DFT results

tetragonal BaBe₂As₂ (I4/mmm) by r2SCAN+rVV10 => net magnetic moment 0.0 μB per atom